Within r2SCAN meta-GGA, Co2CrMgP2(10-1) [P21/m, No. 11] is found to have a WF of 3.9 eV.
AlGaSiY(130) [Cmcm, No. 63] was studied in r2SCAN meta-GGA, where its WF equals 4.2 eV.